First-principles data

Crystal, Symmetry, System, Functional, Result
Ti4SiC2Sb, "P-6m2, #187", -, vdW-DF, theoretical VBM–CBM gap 0.00 eV
(11-20) PtLaAs surface, "P-6m2, #187", t_film = 8.7 Å, N12, work function Φ 3.29 eV